DFT results

| crystal | case | theory | remark | log₁₀(r(TiN(100))/r(SiO2)), T = 150 °C |
|---|---|---|---|---|
| bare TiN(100) vs. amorphous SiO2 (4.1 OH nm⁻²) | initial uptake of tricarbonyl(trimethylenemethane)ruthenium after the inhibitor butanal (100 Pa; a full layer wherever it stays), precursor pressure of 10 Pa | transition-state theory on rev-vdW-DF2//r²SCAN+rVV10 (no better than guessing on published processes) | this method missed its lab check on sticking probabilities; first steps on ideal surfaces, not a film's selectivity; one patch of a glass that a learned potential made; the reference surface relaxed to a lower form; the slab has a lower form; this approach missed its lab check on selectivity; uptake on TiN(100) is rough | -24.9 |